DFT results

r2SCAN on r2SCAN+rVV10 geometries run on clean (100) surface of TiN, adsorbed product of the step SiH2I2 → SiH2I* + I*, 0.86 nm⁻² coverage (remark: the program warned about the relaxation's electronic state; the product may have lower forms) finished: adsorbate-modified work function = 4.37 eV
r2SCAN meta-GGA run on m-HfO2, Ta_Hf–In_Hf complex, charge 0, atom: In with 7 O at 2.10 to 2.38 Å, part of the defect finished: ground-state q_Bader(In) = 2.02 e
r2SCAN+rVV10//rev-vdW-DF2 run on the reaction Si3H8* → SiH3SiH2SiH2* + H* on Si-terminated C54-TiSi2(111) precovered with 4.4 CH3CH(CH3)O per nm², 1.36 nm² cell (remark: the same calculation in rev-vdW-DF2 missed its lab check on clean surfaces' barriers; the layer has a lower arrangement that the search missed; the saddle has no imaginary mode on a rigid slab; the surface itself rearranges; counts from the reactant's rearranged layer; the top may be too high, as its layer is in a higher form than the reactant's; the search may have missed a lower arrangement of the layer; the barrier may be too low, as DFT didn't follow the whole path) finished: TS energy vs. gas-phase reactant = 1.53 eV
RPBE on rescaled r2SCAN geometries run on tetragonal RuO2 (space group P42/mnm), one P atom captured by the O monovacancy, 3 O adjacent to P, host Ru shifted off the ideal sites, including the cost of creating the vacancy, P supplied by PH3 with H2 evolution, pure O as reference for the removed atom (remark: not checked against measurements; run without spin, though r2SCAN would give the crystal moments) finished: solution energy without ZPE correction = 1.86 eV, solution energy with zero-point vibrational energy (ZPVE) evaluated at the r2SCAN level = 1.74 eV
PBEsol on HSE06 geometries run on Al0.25Ga0.75N capped with Si3N4 on its polar surfaces, N vacancy (charge -1; 3.3 Å into the Al0.25Ga0.75N from the interface at the N face (000-1) of Al0.25Ga0.75N; nearest its centre are Ga at 1.8 Å, Ga at 1.9 Å and Ga at 1.9 Å) in a stack (remark: atoms' shifts narrowly missed their lab check; one small model of the interface) finished: defect-induced Ga 2p core-level binding-energy shift without final-state effects, for an individual atom 1.8 Å from the defect centre = 0.02 eV, initial-state contribution to the defect-induced Ga 2p binding-energy shift ΔE_B of an individual atom 1.9 Å from the defect center (algebraically lower of 2 distinct shifts at that distance) = -0.12 eV, defect-induced chemical shift of the gallium 2p binding energy (initial state, one atom, higher-valued of 2 environments at 1.9 Å from the defect centre) = 0.07 eV, defect-induced N 1s core-level binding-energy shift without final-state effects, for an individual atom 2.5 Å from the defect centre = -1.70 eV, defect-induced Al 2p core-level binding-energy shift without final-state effects, for an individual atom 2.7 Å from the defect centre = -0.69 eV, defect-induced N 1s core-level binding-energy shift without final-state effects, for an individual atom 2.9 Å from the defect centre = -0.14 eV
r2SCAN meta-GGA run on m-ZrO2, N_O–Mg_Zr complex, defect charge +3, O site with CN = 3, host d(O–Zr) = 2.05–2.16 Å (remark: such values missed their lab check) finished: initial-state ΔBE(O 1s) vs. defect-free crystal (single atom at r = 1.3 Å from defect center) = 4.42 eV, initial-state ΔBE(O 1s) vs. defect-free crystal (single atom at r = 1.4 Å from defect center) = 4.47 eV, initial-state ΔBE(O 1s) vs. defect-free crystal (single atom at r = 2.4 Å from defect center) = 0.41 eV, initial-state ΔBE(O 1s) vs. defect-free crystal (single atom at r = 2.7 Å from defect center) = 0.14 eV, initial-state O 1s ΔBE referenced to the defect-free host (1 atom, distance to defect center 2.9 Å, algebraic minimum over 2 nonequivalent sites at that distance) = 0.06 eV, O 1s BE(defective) − BE(pristine), initial state only, single atom, higher-valued of 2 kinds of site at 2.9 Å from the defect centre = 0.31 eV
harmonic transition-state theory on optB88-vdW//rev-vdW-DF2 run on reaction NiCp(NO)* → Ni(NO)* + (Cp)* on Ni-terminated δ-Ni2Si(100) (axes b < a < c) precovered with 4.8 I per nm², simulation cell of 1.05 nm² in the surface plane (remark: the same calculation in rev-vdW-DF2 missed its lab check on clean surfaces' barriers; the saddle has no imaginary mode on a rigid slab; may be too fast, as any rise to the separated fragments isn't counted) finished: log10 of the forward rate constant in s⁻¹ at 200 °C = 3.6, log10 of the forward rate constant in s⁻¹ at 300 °C = 5.1, log10 of the forward rate constant in s⁻¹ at 400 °C = 6.2, log10 of the reactive sticking coefficient at 300 °C, neglecting site blocking by the layer = -0.2
rev-vdW-DF2 run on α-cristobalite SiO2(101) with a single-silanol density of 4.9 nm⁻², band of the symmetric Si-C stretch of CH3 bonded to Si (mixed with the symmetric Si-O stretch of O bonded to two Si; one mode per cell) at the reacting site before the step O-SiMe3* + MoO2Cl2 → O-MoO2Cl* + SiMe3Cl (earlier: SiMe3(NMe2) binds at O-H and loses NMe2 as HNMe2), lateral cell size 1.6 nm² finished: d_avg of the bonds involved in the stretching mode = 1.871 Å
HSE06 ΔSCF on r2SCAN geometries run on amorphous In-Ga-Zn oxide (In:Ga:Zn = 2:1:3), In atom (neighbours O at 2.10, 2.11, 2.15, 2.29 and 2.42 Å; H at 1.90 Å; nearest metal In at 3.15 Å; 1.9 Å from the defect) at an O vacancy holding two H (charge 0; as two H on metals; the missing O was bonded to 2 In and 2 Zn; nearest metals In at 2.2 Å, In at 2.2 Å, Zn at 2.4 Å, Zn at 3.1 Å and Zn at 3.1 Å) (remark: not checked against measurements; a learned potential made the glass) finished: core-electron binding energy shift ΔCEBE of In 3d from the In mean in the defect-free film = -0.34 eV
r2SCAN meta-GGA run on wurtzite AlN (space group P63mc), Ge on Al's site next to S on N's site, in its lowest form at each charge (remark: not checked against measurements) finished: ΔV_rel (q = -1, E_F = E_V) = 22.1 Å^3, relaxation volume of the defect with charge -1, electron chemical potential at the CBM = 15.3 Å^3, rate of change of the formation energy with equibiaxial tensile strain in (001), charge -1, Fermi level at the top of the valence band = -445 meV/%, strain derivative of the defect formation energy for uniaxial stress along [100] (tensile strain positive), charge state -1, E_F at the VBM, minimum over defect orientations = -171 meV/%, maximum strain derivative of the defect formation energy over orientations, uniaxial tension along [100], charge state -1, Fermi level at the VBM = -134 meV/%
HSE06 on r2SCAN geometries run on hexagonal SiC (space group P63mc), PKA on the C sublattice, single 51.4 eV recoil event, 4H structure, one of the nonequivalent lattice sites, 4-fold coordinated by Si, 192-atom simulation cell, T = 0 K, initial velocity along [0.45 0.55 -1 0.12] at 26° to a nearest-neighbor direction, aimed 0.8 Å wide of the C atom 3.0 Å ahead (remark: not checked against measurements) finished: highest potential energy of any trajectory frame, referenced to the ideal crystal = 41.95 eV
r2SCAN+rVV10//rev-vdW-DF2 run on AlH2(acac)* → AlH(acac)* + H* step on the (111) facet of Pt, acac: acetylacetonate (remark: the same calculation in rev-vdW-DF2 missed its lab check; the saddle is mainly another motion than the bond's breaking) finished: barrier height from the adsorbed reactant to the transition state = 0.04 eV, TS energy vs. gas-phase reactant = -0.58 eV
r2SCAN+rVV10 with HSE06 band edges run on orthorhombic Sb2Se3 (space group Pnma), B_Se center, 4c site, 5-fold coordinated by antimony, average site–Sb distance 3.00 Å (remark: an unsure finite-size correction) finished: transition level ε(+3/+5) measured from the VBM = 0.32 eV, transition level ε(+3/+5) measured down from the CBM = 1.09 eV
RPBE-D3//r2SCAN+rVV10 run on PH3 over fluorinated c-Y2O3(111) (bixbyite, 9.3 F per nm²), coverage 0.52 × 10¹⁴ cm⁻², molecular state (remark: not checked against measurements; one of several forms of this termination) finished: binding energy to the surface (negative if bound) = -0.39 eV
transition-state theory with Eckart tunneling on r2SCAN-D4//ωB97X-D3(BJ) run on WO2Cl2 + GeH4 → W(GeH3O)(OH)Cl2 (addition, gas phase) (remark: not checked against measurements; needs a change of spin, so may be far slower; may be far slower at low pressure; a path in another spin may be far faster; strong spin-orbit coupling is left out) finished: log10 of the singlet-channel high-pressure limiting rate coefficient in cm³ molecule⁻¹ s⁻¹ at 100 °C = -41.3, log10 of the singlet-channel high-pressure limiting rate coefficient in cm³ molecule⁻¹ s⁻¹ at 200 °C = -35.4, log10 of the singlet-channel high-pressure limiting rate coefficient in cm³ molecule⁻¹ s⁻¹ at 300 °C = -31.6, log10 of the singlet-channel high-pressure limiting rate coefficient in cm³ molecule⁻¹ s⁻¹ at 400 °C = -28.8
r2SCAN meta-GGA run on Ga-Zn-O in the amorphous phase (Ga:Zn at. ratio 1:1), Zn atom (bonded to 5 O; to 4 O without the defect; 2.58 Å from the defect) at interstitial H (charge -1; as a hydroxyl; nearest metals Ga at 2.5 Å, Zn at 2.6 Å, Zn at 2.8 Å, Zn at 2.8 Å and Ga at 3.1 Å) (remark: not checked against measurements; a learned potential made the glass; metals trap two of the electrons; includes a lasting rearrangement of the glass; without the cell's charged background, about 0.2 eV higher per unit of positive charge; with the core hole its sign may differ) finished: Zn 1s binding energy shift in the initial-state approximation, relative to the Zn mean in the pristine film = 0.36 eV, change in the atom's initial-state Zn 1s binding energy on introducing the defect = -0.70 eV